First-principles data

N_O near the a-Al$_2$O$_3$/a-InGaZn$_4$O$_7$ interface, 2.2 Å into the amorphous InGaZn4O7 from interface 1, at a site bonded to 4 Zn by HSE06 hybrid DFT (remark: one site in one model; a metastable level; the glass itself may hold the carrier; includes a wider rearrangement of the stack; not converged with the cell's size; this method missed its lab check; includes rebonding) -> vertical level above valence band of amorphous InGaZn4O7 (charge +3 to +4) -0.31 eV, relaxation energy after the vertical transition (charge +3 to +4) 2.09 eV, mass-weighted displacement ΔQ between the charge states (+4/+3) 21.1 amu^½ Å